First-principles data

Task: estimate the r²SCAN on r²SCAN+rVV10 geometries result for a surface In atom (bonded to 4 O, and to N of the adsorbate; 1.1 Å below the adsorbate-free surface's top heavy atom) beside intact adsorbed Sn(NMe2)4 on bare a-InGaZnO4 (coverage = 0.86/nm2) (remark: one small patch, and a learned potential made the glass).
Answer: ground-state Bader charge of In 1.83 e and Bader charge of In with the core hole (hole charge included) 2.24 e